## CsRb2CrF7 [P4/mbm]
PBE+U results
cell length a: 8.425 Å
c: 5.986 Å

## ordered Ge0.5Si0.5C [P3m1]
GGA-PBEsol results
c13: 55.35 GPa
c33: 502.5 GPa
c44: 141.9 GPa

## Na3ScF2Cl4 [I4/mmm], on the lattice of Na3ScF2Br4
HSE03 results
calculated E_g^dir: 5.293 eV

## ordered Hf0.75Ti0.25O2 [P-4m2], under 12 GPa
GW (G0W0@PBE) results
calculated band gap E_g: 4.08 eV